When an O atom (bonded to 2 In and 1 Zn at 1.91 to 2.18 Å) in underdense amorphous InGaZnO4 of density 4.75 g/cm³ (non-defective cell, melt-quench realization 3) is calculated with r²SCAN (remark: such values missed their lab check; a learned potential made the glass; the sign means little, as η is near 1), the ¹⁷O quadrupolar coupling constant C_Q is -3.24 MHz and the η_Q is 0.93.